First-principles data

Calculations on tungsten interstitial in amorphous Pd80Si20 (seeded in the largest open-volume sites and relaxed, site-averaged) with PBEsol on r2SCAN geometries (remark: not checked against measurements; a learned potential made the glass) yield a heat of solution relative to bulk W of 1.21 eV and an E_sol(TS) of the lowest-barrier hop, ref. bulk W of 2.27 eV.
Calculations on a Ni interstitial (Ni_i) in WC (P-6m2) with RPBE on r2SCAN geometries (remark: not checked against measurements) yield a heat of solution of Ni from bulk nickel of 5.44 eV.
With rev-vdW-DF2 on r2SCAN+rVV10 geometries, we obtain for one Ne atom in a-SiCN:H with 39 at.% H (modeled as Si36N22C28H54) (most stable site in a single supercell, center 2.41 Å from the nearest unperturbed host atom, shortest guest–host distance d(Ne–H) = 2.54 Å) (remark: not checked against measurements; the glass is a bond-switching model) an E_sol (vs. free gas, < 0 if bound) of -0.08 eV.
Calculations on Mg on Ti's site in TiSi2 (Fddd) (rich limits set by the pure elements or spontaneous vacancies, ignoring other compounds) with optB86b-vdW on r2SCAN geometries (remark: not checked against measurements) yield a defect formation energy of dissolved Mg, Ti-rich chemical potentials, bulk Mg reference of 2.91 eV and a defect formation energy of dissolved Mg, Si-rich chemical potentials, bulk Mg reference of 1.26 eV.
Calculations on iridium interstitial in amorphous Si3N4 (total charge +3, EF halfway between the band edges, sample mean over cells with the metal at each cell's lowest-energy site) with r2SCAN (remark: not checked against measurements; a learned potential made the glass; charge or spin leaves the guest in some cells; an electronic state is unsure; the guest binds to a flaw of the glass in some cells) yield a heat of solution relative to bulk Ir of 6.17 eV and a solution energy referenced to the isolated Ir atom of -0.94 eV.
Calculations on an O interstitial (O_i) in AlRu (Pm-3m) (most stable position, O coordination: 2 Al + 4 Ru, O precursor: H2O, by-product: H2) with r2SCAN (remark: not checked against measurements) yield an E_sol (no ZPE) of 1.50 eV and a ZPE-corrected solution energy of 1.28 eV.
Calculations on Ni on Sc's site in Al3Sc (Pm-3m) with r2SCAN (remark: not checked against measurements) yield a dissolution energy of Ni with elemental bulk Ni and Sc as reference states of 2.10 eV.
Calculations on a Ru interstitial (Ru_i) in Mo2C (Pbcn) with RPBE on r2SCAN geometries (remark: not checked against measurements; a lower, disordered structure isn't counted) yield a heat of solution of Ru from bulk ruthenium of 5.27 eV.
Calculations on an added Ba atom in a-SiN:H (H content 20 at.%) (total charge +1, EF halfway between the band edges, sample mean over cells with the metal at each cell's lowest-energy site) with HSE06 on r2SCAN geometries (remark: not checked against measurements; the glass is a bond-switching model; charge or spin leaves the guest in some cells) yield a solution energy referenced to the isolated Ba atom of -2.90 eV.
Calculations on hydrogen trapped by the nitrogen vacancy in V2N (P-31m) (most favorable of the nonequivalent N sites, H in 6-fold V coordination, counting the cost of creating the vacancy, chemical potentials of H from gaseous H2 and of N from its elemental phase) with RPBE on rescaled r2SCAN geometries (remark: not checked against measurements) yield an E_sol (no ZPE) of 2.37 eV and a solution energy with zero-point vibrational energy (ZPVE) evaluated at the r2SCAN level of 2.42 eV.
With optB86b-vdW on r2SCAN geometries, we obtain for a Cu-on-Si substitution (Cu_Si) in Ti5Si3 (P63/mcm) (chemical-potential range limited by precipitation of the pure elements or by vacancies forming spontaneously, without other compounds as competing phases) (remark: not checked against measurements) a defect formation energy of dissolved Cu, Ti-rich chemical potentials, bulk Cu reference of 0.06 eV and a defect formation energy of dissolved Cu, Si-rich chemical potentials, bulk Cu reference of 2.13 eV.
With PBEsol on r2SCAN geometries, we obtain for a Ru-on-Hf substitution (Ru_Hf) in HfN (Fm-3m) (remark: not checked against measurements) a dissolution energy of Ru with elemental bulk Ru and Hf as reference states of 4.74 eV.